Simulation summary

ScHfSnC in P-3m1 by r²SCAN => imaginary part of the interband dielectric function at 0.5 eV 28, imaginary part of the interband dielectric function at 0.75 eV 23, imaginary part of the interband dielectric function at 1 eV 21, imaginary part of the interband dielectric function at 1.25 eV 20, imaginary part of the interband dielectric function at 1.5 eV 19, imaginary part of the interband dielectric function at 2 eV 17